PBEsol on HSE06 geometries predicts that Te on O's site in α-quartz SiO2 (space group P3221) (charge +1, spin 1/2, about C1 symmetry, nucleus: Te with 2 Si at 2.45 to 2.47 Å, part of the defect and with the most spin) has a net spin on the atom (in its Voronoi cell) of 0.708 electrons.

PBEsol ΔSCF on r2SCAN+rVV10 geometries predicts that an O atom (bonded to O, and to 2 Cu of the surface; one of 2 alike) of intact adsorbed O3 on clean Cu(100) surface (adsorption density 0.99 nm⁻²) (remark: not checked against measurements; at best metastable, as a reacted form is lower) has a core-level O 1s binding-energy shift (relative to O bonded to O in gaseous O3, after adding the adsorbate-free surface's work function) of -6.02 eV.

PBEsol on HSE06 geometries predicts that a pair made of Zr incorporated on the Al sublattice and Zr incorporated on the Al sublattice in w-aluminum nitride (charge -1, spin 1/2, about Cs symmetry, nucleus: Al with 4 N at 1.87 to 1.89 Å, 2.82 Å from the atom with the most spin, mean of 2 alike) (remark: the isotropic part lacks core polarization) has an isotropic ²⁷Al hyperfine coupling a of 5.33 MHz and an axial ²⁷Al hyperfine coupling b (A∥ = a + 2b) of 1.90 MHz.

BEEF-vdW on rescaled rev-vdW-DF2 geometries gives a single Zr-for-Al substitution 2.1 Å under the mixed Al–Co termination of CoAl(110) (remark: the same calculation in rev-vdW-DF2 missed its lab check on pure metals) a substitution energy (Zr taken from solid Zr, Al returned to solid Al) of 0.68 eV and a segregation energy (from the like site 4.1 Å deep, negative if this site is favored) of -0.28 eV.